When hydrolytic cleavage of the silicon–oxygen bond of the SiO2 model compound Si(OH)2F-OSiH3 by H2O in an aqueous medium (associative pathway in pure water, 3 extra explicit H2O) is calculated with ωB97M-V/C-PCM//B3LYP-D4 (remark: this method missed its lab check), the Δ‡G at 25 °C (greatest increase from the reactants or any preceding local minimum) is 55.2 kJ/mol and the common logarithm of the transition-state theory (TST) rate per bond per second in pure water at 25 °C is 3.1.